First-principles data

Crystal & System & Functional & Remark & Result \\
\hline
a-In–Ga–Zn–O with cation ratio In:Ga:Zn = 1:4:1 & Zn atom (neighbours O at 1.99, 2.04, 2.04, 2.07 and 2.08 Å; nearest metal Ga at 2.94 Å), pristine structure from quench run 5 & r2SCAN & not checked against measurements; a learned potential made the glass & initial-state Zn 1s core-level binding energy shift relative to the Zn average in the defect-free film -0.64 eV \\
non-crystalline In-Zn oxide of metal composition In:Zn = 2:1 & Zn atom (neighbours O at 1.94, 1.94, 1.97 and 1.99 Å; nearest metal Zn at 2.94 Å; 3.94 Å from the defect) at an O vacancy (charge +2; the missing O was bonded to 4 In; nearest metals In at 2.4 Å, In at 2.4 Å, In at 2.7 Å, In at 2.9 Å and Zn at 3.6 Å) & r2SCAN & not checked against measurements; a learned potential made the glass; without the cell's charged background, about 0.2 eV higher per unit of positive charge; with the core hole its sign may differ & initial-state Zn 1s core-level binding energy shift relative to the Zn average in the defect-free film 0.15 eV; Zn 1s binding energy shift in the initial-state approximation, relative to the same atom without the defect 0.37 eV \\